Calculated properties

[HSE06 ΔSCF on r2SCAN+rVV10 geometries] HfO₂(001) (monoclinic, fluorinated, bridging F: 7.6 nm⁻²), surface Hf atom (bonded to 4 O and 2 F, and to O of the adsorbate; 1.0 Å below the adsorbate-free surface's top heavy atom) beside intact adsorbed acetylacetone (enol), coverage 0.95 per nm² (remark: its lab check passed, but had no case like this; one of several forms of this termination; the surface is metastable, as it has a lower form; less sure for a transition metal in a compound): XPS chemical shift of Hf 4f7/2 from the substrate component = 0.13 eV